Calculated properties

| crystal | symmetry | theory | remark | energy of mixing from ScBiTe and ScBiSe in the P4/nmm structure [meV/atom] |
|---|---|---|---|---|
| Sc2Bi2TeSe | P4mm | HSE12s | doubtful: it includes the strain energy of another functional's geometry | 23.33 |